Computed values

- Sb adatom on free-standing 1L 1H-WS2 with one V_W point defect: rev-vdW-DF2 on r²SCAN+rVV10 geometries (remark: the same calculation in r2SCAN+rVV10 missed its lab check) E_sheet + E_free atom − E_sheet+atom at the most stable site 3.64 eV, energy at the penetration transition state, referenced to the free atom -1.36 eV, energy of the lowest-energy site referenced to the adatom on the pristine sheet -3.35 eV, transition-state energy for passing through the sheet, relative to an adatom on the pristine sheet -1.07 eV
- single magnesium adatom on suspended monolayer InSe without defects: r²SCAN+rVV10 (remark: this method missed its lab check) E_sheet + E_free atom − E_sheet+atom at the most stable site 0.87 eV, E_f at the lowest-energy site (μ_Mg = bulk Mg) 0.94 eV
- Ni adatom on free-standing 1L 1H-MoTe2 with one V_Mo point defect: rev-vdW-DF2 on r²SCAN+rVV10 geometries (remark: the same calculation in r2SCAN+rVV10 missed its lab check) E_sheet + E_free atom − E_sheet+atom at the most stable site 6.48 eV, energy at the penetration transition state, referenced to the free atom -6.32 eV
- one Pt atom adsorbed on 2% biaxially tensile-strained free-standing pristine monolayer 1H-MoS2: RPBE on r²SCAN+rVV10 geometries (remark: the same calculation in r2SCAN+rVV10 missed its lab check) E_sheet + E_free atom − E_sheet+atom at the most stable site 2.29 eV, energy at the penetration transition state, referenced to the free atom 1.36 eV
- one Zn atom on suspended single-layer 1H-MoS2 with a pair of neighbouring V_S in the upper face: RPBE on r²SCAN+rVV10 geometries (remark: the same calculation in r2SCAN+rVV10 missed its lab check) E_sheet + E_free atom − E_sheet+atom at the most stable site 0.00 eV, energy at the penetration transition state, referenced to the free atom 3.60 eV, energy of the lowest-energy site referenced to the adatom on the pristine sheet -0.16 eV, transition-state energy for passing through the sheet, relative to an adatom on the pristine sheet 3.45 eV
- one Nb atom on free-standing monolayer 1T-HfSe2 with one Se vacancy in the upper face: RPBE on r²SCAN+rVV10 geometries (remark: the same calculation in r2SCAN+rVV10 missed its lab check) E_sheet + E_free atom − E_sheet+atom at the most stable site 4.37 eV
- one K atom on free-standing monolayer 1H-MoS2 with two neighbouring empty S columns: RPBE on r²SCAN+rVV10 geometries (remark: the same calculation in r2SCAN+rVV10 missed its lab check) E_sheet + E_free atom − E_sheet+atom at the most stable site 2.54 eV, energy at the penetration transition state, referenced to the free atom 3.14 eV, energy of the lowest-energy site referenced to the adatom on the pristine sheet -1.32 eV, transition-state energy for passing through the sheet, relative to an adatom on the pristine sheet 4.36 eV
- isolated Mo atom on free-standing monolayer 1H-MoS2 with one ring bounded by three vacant S columns: r²SCAN+rVV10 (remark: this method missed its lab check) E_sheet + E_free atom − E_sheet+atom at the most stable site 5.38 eV, energy at the penetration transition state, referenced to the free atom -3.47 eV, E_f at the lowest-energy site (μ_Mo = bulk Mo) 0.61 eV, E_TS for penetration vs. bulk Mo 2.52 eV, energy of the lowest-energy site referenced to the adatom on the pristine sheet -4.20 eV, transition-state energy for passing through the sheet, relative to an adatom on the pristine sheet -2.29 eV
- one Na atom on a substrate-free 1H-WS2 single layer with an isolated S vacancy in the upper atomic plane of S: rev-vdW-DF2 on r²SCAN+rVV10 geometries (remark: the same calculation in r2SCAN+rVV10 missed its lab check) E_sheet + E_free atom − E_sheet+atom at the most stable site 1.88 eV, energy at the penetration transition state, referenced to the free atom 6.61 eV, energy of the lowest-energy site referenced to the adatom on the pristine sheet -1.13 eV, transition-state energy for passing through the sheet, relative to an adatom on the pristine sheet 7.37 eV
- cubic Cu (copper) (Fm-3m), substitutional-interstitial W-N pair (W on the Cu site), supercell, N_sites = 108: RPBE on rescaled r²SCAN geometries (remark: not checked against measurements) E_bind for the most energetically favourable geometry found (positive if bound) 1.413 eV
- one Ru atom adsorbed on 4% biaxially tensile-strained free-standing pristine monolayer 1H-MoS2: HSE06+rVV10 on r²SCAN+rVV10 geometries (remark: the same calculation in r2SCAN+rVV10 missed its lab check) E_sheet + E_free atom − E_sheet+atom at the most stable site 2.85 eV, energy at the penetration transition state, referenced to the free atom -1.82 eV
- single Cr adatom on a free-standing pristine 1T-HfSe2 monolayer: r²SCAN+rVV10 (remark: this method missed its lab check) E_sheet + E_free atom − E_sheet+atom at the most stable site 2.18 eV, E_f at the lowest-energy site (μ_Cr = bulk Cr) 1.57 eV
- one O atom on free-standing pristine monolayer 1H-MoS2: r²SCAN+rVV10 (remark: barely checked against measurements) E_bind at the global-minimum site (free-atom reference, bound states positive) 3.38 eV, energy relative to ½ O2 (at its deepest site) -0.58 eV
- one Rh atom on free-standing pristine monolayer InSe: rev-vdW-DF2 on r²SCAN+rVV10 geometries (remark: the same calculation in r2SCAN+rVV10 missed its lab check) E_sheet + E_free atom − E_sheet+atom at the most stable site 5.10 eV, energy at the penetration transition state, referenced to the free atom -3.36 eV
- one Nb atom on a free-standing 1H-WS2 monolayer with an S tetravacancy, two adjacent sites vacant in both the top and bottom faces: r²SCAN+rVV10 (remark: this method missed its lab check) E_sheet + E_free atom − E_sheet+atom at the most stable site 5.84 eV, energy at the penetration transition state, referenced to the free atom -3.15 eV, E_f at the lowest-energy site (μ_Nb = bulk Nb) 0.92 eV, E_TS for penetration vs. bulk Nb 3.61 eV, energy of the lowest-energy site referenced to the adatom on the pristine sheet -3.78 eV, transition-state energy for passing through the sheet, relative to an adatom on the pristine sheet -1.09 eV
- single Sb adatom on a free-standing pristine 1T-HfSe2 monolayer: HSE06+rVV10 on r²SCAN+rVV10 geometries (remark: the same calculation in r2SCAN+rVV10 missed its lab check; may not be converged) E_sheet + E_free atom − E_sheet+atom at the most stable site 0.53 eV, energy at the penetration transition state, referenced to the free atom 2.20 eV
- one H atom on free-standing graphene with a six-atom hole (one ring): rev-vdW-DF2 on r²SCAN+rVV10 geometries (remark: barely checked against measurements) E_bind at the global-minimum site (free-atom reference, bound states positive) 5.09 eV, energy relative to ½ H2 (at its deepest site) -2.67 eV, energy relative to an adatom on the pristine sheet (at its deepest site) -4.14 eV
- single Ru adatom on freestanding single-layer h-BN with an N-centred tetravacancy (central N and its three neighbours removed): RPBE on r²SCAN+rVV10 geometries (remark: the same calculation in r2SCAN+rVV10 missed its lab check) E_sheet + E_free atom − E_sheet+atom at the most stable site 6.62 eV, energy of the lowest-energy site referenced to the adatom on the pristine sheet -6.27 eV
- one W atom on free-standing pristine monolayer 1H-MoTe2: rev-vdW-DF2 on r²SCAN+rVV10 geometries (remark: the same calculation in r2SCAN+rVV10 missed its lab check) E_sheet + E_free atom − E_sheet+atom at the most stable site 6.06 eV, energy at the penetration transition state, referenced to the free atom -1.64 eV
- one Ir atom adsorbed on a freestanding 1H-MoS2 monolayer bearing one upper-surface V_S, at 2% biaxial tension: HSE06+rVV10 on r²SCAN+rVV10 geometries (remark: the same calculation in r2SCAN+rVV10 missed its lab check) E_sheet + E_free atom − E_sheet+atom at the most stable site 5.67 eV, energy at the penetration transition state, referenced to the free atom -2.95 eV, energy of the lowest-energy site referenced to the adatom on the pristine sheet -2.52 eV, transition-state energy for passing through the sheet, relative to an adatom on the pristine sheet 0.20 eV
- single Al atom on free-standing ML 1T-PtS2 with a top-bottom S vacancy pair at the shortest possible separation: rev-vdW-DF2 on r²SCAN+rVV10 geometries (remark: the same calculation in r2SCAN+rVV10 missed its lab check; the empty opening is metastable; a lower state that displaces an atom of the sheet isn't counted) E_sheet + E_free atom − E_sheet+atom at the most stable site 4.77 eV, energy of the lowest-energy site referenced to the adatom on the pristine sheet -3.04 eV
- single K atom on free-standing ML 1T-SnS2 with a top-bottom S vacancy pair at the shortest possible separation: r²SCAN+rVV10 (remark: this method missed its lab check) E_sheet + E_free atom − E_sheet+atom at the most stable site 2.82 eV, E_f at the lowest-energy site (μ_K = bulk K) -1.90 eV, energy of the lowest-energy site referenced to the adatom on the pristine sheet -0.08 eV
- one Fe atom on a substrate-free 1H-MoTe2 single layer with an isolated Te vacancy in the upper atomic plane of Te: HSE06+rVV10 on r²SCAN+rVV10 geometries (remark: the same calculation in r2SCAN+rVV10 missed its lab check) E_sheet + E_free atom − E_sheet+atom at the most stable site 3.91 eV, energy at the penetration transition state, referenced to the free atom -1.06 eV, energy of the lowest-energy site referenced to the adatom on the pristine sheet -2.78 eV, transition-state energy for passing through the sheet, relative to an adatom on the pristine sheet 0.06 eV
- one Na atom on free-standing pristine graphene sheet under 6% biaxial tension: rev-vdW-DF2 on r²SCAN+rVV10 geometries (remark: the same calculation in r2SCAN+rVV10 missed its lab check) E_sheet + E_free atom − E_sheet+atom at the most stable site 1.26 eV, energy at the penetration transition state, referenced to the free atom 9.56 eV